First-principles data

r2SCAN+rVV10 run on LiAgO in I4/mmm finished: pressure coefficient of the mean refractive index = 10.32 10⁻³ per GPa, largest stress-optical coefficient = 18.7 per TPa, maximum acousto-optic figure of merit M2 for longitudinal waves = 9.95 10⁻¹⁵ s³/kg, maximum Brillouin figure of merit n⁷p²/(ρv) = 493.4 10⁻⁹ m² s/kg